We ran r2SCAN on Cu2HgSiS4 (Pmn21) and found that its electrons per atom (filled shells, Cu 3d) is 9.8, its band centre from the valence band top (filled shells, Cu 3d) is -1.72 eV, its electrons per atom (filled shells, Hg 5d) is 10, its band centre from the valence band top (filled shells, Hg 5d) is -7.34 eV, its electrons per atom (filled shells, Si 3p) is 2.2 and its electrons per atom (filled shells, S 3p) is 4.8.
We ran r2SCAN on Mg13Fe (C2/m) and found that its electrons per atom (filled shells, Fe 3d) is 7.0 and its band centre from the Fermi level (filled shells, Fe 3d) is -2.43 eV.
When Nb5Si2Sb (No. 140) is calculated with r2SCAN, the electrons per atom (filled shells, Sb 5p) is 3.3 and the band centre from the Fermi level (filled shells, Sb 5p) is -4.57 eV.
We ran r2SCAN on GaSnGe2 (I-42d) and found that its electrons per atom (filled shells, Ga 4s) is 1.1, its band centre from the Fermi level (filled shells, Ga 4s) is -6.40 eV, its electrons per atom (filled shells, Ga 4p) is 2.0, its band centre from the Fermi level (filled shells, Ga 4p) is -3.29 eV, its electrons per atom (filled shells, Sn 5s) is 1.3 and its band centre from the Fermi level (filled shells, Sn 5s) is -7.13 eV.
We ran r²SCAN+U on Ba2Be2UO6 (No. 166) and found that its electrons per atom (filled shells, O 2p) is 5.0 and its band centre from the valence band top (filled shells, O 2p) is -4.38 eV.
When Sc5Co2Sb (I4/mcm) is calculated with r2SCAN, the electrons per atom (filled shells, Sc 3d) is 1.9, the band centre from the Fermi level (filled shells, Sc 3d) is -1.61 eV, the electrons per atom (filled shells, Co 3d) is 7.9, the band centre from the Fermi level (filled shells, Co 3d) is -1.95 eV, the electrons per atom (filled shells, Sb 5s) is 1.6 and the band centre from the Fermi level (filled shells, Sb 5s) is -10.15 eV.
When Cs3Bi(AsO4)2 (P-3m1) is calculated with r2SCAN, the electrons per atom (filled shells, As 4s) is 0.5, the band centre from the valence band top (filled shells, As 4s) is -8.08 eV, the electrons per atom (filled shells, As 4p) is 1.2, the band centre from the valence band top (filled shells, As 4p) is -4.36 eV, the electrons per atom (filled shells, O 2p) is 5.1 and the band centre from the valence band top (filled shells, O 2p) is -2.05 eV.
We ran r2SCAN on BaIr2GaSi (P4/nmm) and found that its electrons per atom (filled shells, Ba 5p) is 5.9, its band centre from the Fermi level (filled shells, Ba 5p) is -13.04 eV, its electrons per atom (filled shells, Ir 5d) is 8.2, its band centre from the Fermi level (filled shells, Ir 5d) is -2.92 eV, its electrons per atom (filled shells, Ga 4s) is 1.3 and its band centre from the Fermi level (filled shells, Ga 4s) is -6.73 eV.
We ran r²SCAN+rVV10 on C36H24N6O8S4Zn2 (P-1) and found that its electrons per atom (filled shells, C 2p) is 2.6, its band centre from the valence band top (filled shells, C 2p) is -5.16 eV, its electrons per atom (filled shells, O 2p) is 4.8, its band centre from the valence band top (filled shells, O 2p) is -3.39 eV, its electrons per atom (filled shells, S 3p) is 3.8 and its band centre from the valence band top (filled shells, S 3p) is -2.82 eV.
We ran r2SCAN on NiInZrS3 (No. 2) and found that its electrons per atom (filled shells, S 3p) is 4.6 and its band centre from the Fermi level (filled shells, S 3p) is -3.84 eV.
We ran r2SCAN on Ca3Ni2Si2 (No. 57) and found that its electrons per atom (filled shells, Ni 3d) is 9.0, its band centre from the Fermi level (filled shells, Ni 3d) is -1.92 eV, its electrons per atom (filled shells, Si 3p) is 3.9 and its band centre from the Fermi level (filled shells, Si 3p) is -2.43 eV.
We ran r2SCAN on UIrGa5 (No. 123) and found that its electrons per atom (filled shells, Ga 4s) is 1.0, its band centre from the Fermi level (filled shells, Ga 4s) is -6.51 eV, its electrons per atom (filled shells, Ga 4p) is 1.9 and its band centre from the Fermi level (filled shells, Ga 4p) is -3.54 eV.